DFT results

Co10CuNi (Cm, No. 8); rSCAN (remark: doubtful: it includes the strain energy of another functional's geometry); formation energy: 0.03 eV per atom
CaCoGa4 (P2_1/m, No. 11), neutral vacant Ca site, 24-atom supercell, referenced to the pure elements; HSE06 (remark: doubtful: it includes the strain energy of another functional's geometry); defect formation enthalpy ΔH_f: 2.85 eV